Calculated properties

Formula & Space group & Case & Method & Remark & Formation energy E_f [eV] \\
\hline
monoclinic CrLi2Cl4 & C2/c & neutral lithium vacancy (V_Li) (6-fold site), 28-atom cell, from the pure elements & HSE06 hybrid DFT & not the ground state; doubtful: it includes the strain energy of another functional's geometry & 3.02 \\